With HSE06, we obtain for neutral H_i in KGa (Pnma, no. 62) (32-atom cell, Ga-rich growth conditions) (remark: doubtful: it includes the strain energy of another functional's geometry) an E_form of 0.01 eV.

With HSE06, we obtain for ordered Mg0.25Cd0.75S0.25Se0.75 (010) (Cm, no. 8) (film 8.5 angstroms in thickness) a surface energy γ of 0.32 J/m2.

Calculations on TaAg (Pm-3m, no. 221) with r2SCAN yield an enthalpy of mixing ΔH_mix with respect to pure Im-3m tantalum and Im-3m silver of 637.3 meV per atom.

Calculations on Ca3Mg2In2 (Immm) with PBEsol yield a D(E) averaged from about 0.2 eV below to about 0.2 eV above EF of 0.504 states/eV per atom, a polycrystalline shear modulus in the Voigt-Reuss-Hill approximation of 22.20 GPa, an isotropic Young's modulus in the Voigt–Reuss–Hill (VRH) scheme of 54.51 GPa, a Hill-averaged Poisson ratio of 0.228, a polycrystalline longitudinal sound velocity of 4.324 km/s and an isotropic aggregate VS of 2.568 km/s.

With PBEsol, we obtain for LaInOSe2 (P4/nmm, no. 129) a cell volume per atom of 22.4 Å³ per atom.

With r2SCAN, we obtain for ScTaO4 (P2_1, no. 4) a lattice parameter a of 5.021 Å, a cell parameter along the b axis of 5.069 Å, a c-axis length of 5.233 Å and an angle β between the conventional lattice vectors a and c of 99.49 °.

With HSE06, we obtain for ordered In0.5Al0.5Se (010) (Cc, no. 9) (film 13.0 angstroms in thickness) an ionization potential (IP) of 5.28 eV.

With PBEsol, we obtain for PdAu2Sn2Sb2 (110) (C2/m, no. 12) (film 11.8 angstroms in thickness) an electron work function of 4.46 eV.

Calculations on KLi2F3 (100) (I4/mmm, no. 139) (film 5.6 angstroms in thickness) with r2SCAN yield an ionization potential (IP) of 7.40 eV.

Calculations on Pt2Sn3 (P6_3/mmc, no. 194) with r2SCAN yield a D(E) averaged from about 0.4 eV below to about 0.4 eV above EF of 0.308 states/eV per atom.

Calculations on SrRhO6At (11-20) (P312, no. 149) (film 5.4 angstroms in thickness) with SCAN (remark: doubtful: it includes the strain energy of another functional's geometry) yield a surface energy γ of 0.67 J/m2.

With vdW-DF-cx, we obtain for Rh2B (010) (Pnma, no. 62) (film 7.5 angstroms in thickness) a D(E) averaged from about 0.2 eV below to about 0.2 eV above EF of 1.062 states/eV per atom.

With r2SCAN, we obtain for La3AuZn2 (P4/mmm, no. 123) a cell volume per atom of 26.5 Å³ per atom.

Calculations on Ge_Se (site 2 of 4) in 4Hc-TaSe2 (Ge doping level: 4.17%) with r2SCAN+rVV10 yield a lattice parameter a of 3.474 Å, a c-axis length of 25.52 Å, an average distance from the dopant site to its 3 nearest neighbors of 2.559 Å and a relative variation of the volume per atom of 0.234 %.

With r2SCAN, we obtain for ordered Ga0.2Al0.8P0.2As0.8 (Cm, no. 8) (remark: doubtful) a CBM effective mass of 0.32 m0.

Calculations on CoPt2Pd (P4/mmm, no. 123) with BEEF-vdW yield a D(E) averaged from about 0.2 eV below to about 0.2 eV above EF of 0.964 states/eV per atom, a ⟨vF⟩ of 4.194 10⁵ m/s, a spin polarization around the Fermi energy of -41.32 % and a max. atomic spin moment ms of 2.006 μ_B.

Calculations on Au_Ni in PdNiGe (P4/nmm, no. 129) (1-in-8 replacement) with PET-OMat-S (machine-learned potential) yield an energy of substitution of 1.29 eV.

Calculations on Co2PdNi6 (001) (C2/m, no. 12) (film 7.1 angstroms in thickness) with r2SCAN+SOC yield a D(E) averaged from about 0.2 eV below to about 0.2 eV above EF of 1.160 states/eV per atom, a max. atomic spin moment ms of 2.039 μ_B and a maximum absolute site-resolved orbital moment m_orb of 0.087 μ_B.

With MACE-MPA-0 (machine-learned potential), we obtain for Ag3AsO3 (R3c, no. 161) a formation enthalpy of -0.63 eV per atom.

Calculations on the (100) surface of CaCu2GeS4 (I-42m) (8.7 Å film) with r2SCAN yield an EA of 3.72 eV.

With SOGGA, we obtain for Y5RhAu4 (101) (P4/mmm, no. 123) (film 10.3 angstroms in thickness) (remark: doubtful) a D(E) averaged from about 0.2 eV below to about 0.2 eV above EF of 0.753 states/eV per atom.

With WC, we obtain for chalcopyrite AgGaSe2 (I-42d) (remark: doubtful: it includes the strain energy of another functional's geometry) a formation enthalpy of -0.40 eV per atom. Experimentally, AgGaSe2 (I-42d) has a formation enthalpy of -239.4 kJ/mol (298 K, EMF).

Calculations on V4AgS8 (001) (I-4m2, no. 119) (film 4.8 angstroms in thickness) with r2SCAN (remark: doubtful: the reference from which the result counts may be unsound) yield a surface energy γ of 0.11 J/m2.

Calculations on Sc2RuAl3 (10-10) (P6_3/mmc, no. 194) (film 4.6 angstroms in thickness) with PBEsol yield a surface energy γ of 1.52 J/m2.